Calculated properties

Compound, Symmetry, System, Method, Remark, Result
Cs2AuCuSe2, C2/m, "neutral O interstitial, 36-atom cell", HSE06, -, calculated maximum bandgap in the neighbourhood of the Fermi energy 2.332 eV; calculated E_gap (HOMO-LUMO) 2.332 eV
monoclinic SeTeZr, "Cm, No. 8", "two-dimensional (2D) nanosheet, 1 layer", rVV10, -, work function φ 5.05 eV
rhombohedral As3Ga4InSb2(11-20), "R3m, No. 160", 4.2 Å film, HSE06, -, ionization energy 5.45 eV
monoclinic AgAlSr2(010), "P2_1/m, No. 11", 7.0 Å film, r2SCAN, -, electronic density of states near the Fermi level (within about 0.2 eV) 0.661 states/eV per atom
orthorhombic Al2AuTi3(100), "Cmmm, No. 65", 5.8 Å film, EAM (force field), -, surface energy σ 1.11 J/m^2
hexagonal HfN6Zr5, "P-6m2, No. 187", -, r2SCAN, -, electronic density of states near the Fermi level (within about 0.4 eV) 0.243 states/eV per atom
cubic Fe4TiZn, "F-43m, No. 216", "neutral Fe on the Zn site, 24-atom cell", PBEsol+DMFT, -, maximum PM-phase persistent d-shell moment 2.465 μ_B; maximum short-time (τ = 0) d-shell moment 2.733 μ_B
orthorhombic BrClCs4N6, "Cmmm, No. 65", -, HSE06, -, D_calc 3.621 g/cm^3; mean nearest-neighbour distance 2.306 Å; lattice parameter a 8.987 Å; lattice constant b 8.989 Å; c 8.299 Å; mean Br–neighbor distance (18 nearest neighbors) 4.095 Å
rhombohedral GaIn3N4, "R-3m, No. 166", "neutral N vacancy (next to 3 Ga and 3 In), 32-atom cell, from the pure elements", PBEsol, doubtful, energy of formation 1.25 eV
hexagonal S3SeZn4, "P6_3mc, No. 186", "Bi incorporated on the Se sublattice, 1 in 6", r2SCAN+rVV10, "doubtful: the moment doesn't fit the electron count, so bands are partly filled on this k-mesh", net spin magnetic moment per cell 0.750 μ_B; largest on-site spin moment 0.172 μ_B
monoclinic GaIn3Se2Te2, "Pm, No. 6", "neutral In vacancy (next to 1 Ga, 1 Se and 2 Te), 32-atom cell, from the pure elements", GAM, doubtful: it includes the strain energy of another functional's geometry, energy of formation 1.22 eV
LiLuTe2, P-3m1, "neutral Te vacancy, 36-atom cell", PBEsol+D3(BJ), "doubtful: the moment doesn't fit the electron count, so bands are partly filled on this k-mesh", net spin magnetic moment per cell 0.955 μ_B; largest on-site spin moment 0.220 μ_B
Pt2RuSc3, -, "(10-10) thin film, about 12 Å thick ({211} on the underlying cubic axes), with Pd for the outermost Pt", HSE06, -, calculated E_gap 0.00 eV
rhombohedral Ca8Pd6Sr, "R-3, No. 148", "neutral interstitial Sr, 30-atom cell, from the pure elements", BEEF-vdW, doubtful: it includes the strain energy of another functional's geometry, energy of formation 0.67 eV
hexagonal LaNiSb, "P6_3/mmc, No. 194", "Pb incorporated on the Sb sublattice, 1 in 8", PET-OMat-S (machine-learned potential), -, ΔE_sub 1.56 eV
Sr2Pt3AgGe4, C222, -, PBEsol, -, electronic density of states near the Fermi level (within about 0.4 eV) 0.454 states/eV per atom